First-principles data

PBEsol predicts that the band of the rock of CH3 bonded to N (the 2nd highest in wavenumber of 4 such; one mode per cell) at the reacting site after the step Hf-O-H* + SiH(NMe2)3 → Hf-O-SiH(NMe2)2* + HNMe2 (earlier: HfCl4 binds at O-H and loses Cl as HCl, then H2O replaces the grafted group's Cl with OH, releasing HCl (three times)) on α-cristobalite SiO2(101) surface with 4.9 single silanol groups per nm² (lateral cell size 1.6 nm²) (remark: not checked against measurements; the product may have lower forms; rough, from few k-points) has an in-plane IR intensity per cell (x + y) of 12 km/mol.